r²SCAN+rVV10 on rescaled rev-vdW-DF2 geometries gives substitutional Nb at a top-layer Al site of the Al-terminated RuAl(100) surface (remark: the same calculation in rev-vdW-DF2 missed its lab check on pure metals; run without spin, though it may be magnetic) an energy to replace one aluminum atom with niobium using the elemental solids as reservoirs of 1.03 eV and an energy change on moving the impurity to this site from an equivalent site 5.8 Å below the surface of 1.30 eV.
RPBE on rescaled rev-vdW-DF2 geometries gives S in place of one Mo atom in the top plane of the stepped Mo(321) surface (remark: the same calculation in rev-vdW-DF2 missed its lab check on pure metals) a reaction energy for substituting S for Mo, consuming H<sub>2</sub>S(g) and releasing H<sub>2</sub>(g) and Mo(s) of -2.01 eV and an energy change on moving the impurity to this site from an equivalent site 4.0 Å below the surface of -3.85 eV.
r²SCAN+rVV10 on rescaled rev-vdW-DF2 geometries predicts that C in place of one Al atom 5.5 Å below the Al-terminated γ-TiAl(110) surface (indices of the four-atom cell, C relaxes off the site) (remark: the same calculation in rev-vdW-DF2 missed its lab check on pure metals; the slab may have a lower magnetic state) has a substitution energy of C for Al (C referenced to gas-phase CH<sub>4</sub> minus 2 H<sub>2</sub>, Al to solid Al) of 3.44 eV.
BEEF-vdW on rescaled rev-vdW-DF2 geometries gives a single In_Si defect 0.6 Å beneath the Si-terminated (111) surface of C54-TiSi<sub>2</sub> (axes a < b < c) (remark: the same calculation in rev-vdW-DF2 missed its lab check on pure metals; the clean surface is partly reconstructed) a substitution energy of In for Si (In referenced to gas-phase InH<sub>3</sub> minus 3/2 H<sub>2</sub>, Si to solid Si) of -1.50 eV and an energy change on moving the impurity to this site from an equivalent site 4.4 Å below the surface of -1.37 eV.
RPBE on rescaled rev-vdW-DF2 geometries predicts that the Ir_Mo defect 5.0 Å beneath the Si-terminated surface of tetragonal MoSi<sub>2</sub>(112) (remark: the same calculation in rev-vdW-DF2 missed its lab check on pure metals) has an energy to replace one molybdenum atom with iridium using the elemental solids as reservoirs of 0.43 eV.
rev-vdW-DF2 predicts that F-substituted Al<sub>3</sub>Ti(110) (Al-terminated, one Al → F, site depth 5.4 Å) (F relaxes off the site) (remark: this method missed its lab check on pure metals) has a F_Al defect formation energy with chemical potentials fixed by gas-phase HF minus ½ H<sub>2</sub> for F and the elemental solid for Al of 2.00 eV.
BEEF-vdW on rescaled rev-vdW-DF2 geometries predicts that Pt in place of one Si atom 4.2 Å below the Ru/Si-terminated CsCl-type RuSi(110) surface (remark: the same calculation in rev-vdW-DF2 missed its lab check on pure metals) has an energy to replace one silicon atom with platinum using the elemental solids as reservoirs of 2.56 eV.
r2SCAN predicts that amorphous WN with one W atom replaced by Mo (mean over sites) (remark: not checked against measurements; a learned potential made the glass) has an E<sub>sub</sub> with μ_Mo and μ_W set to the bulk elements of -0.39 eV.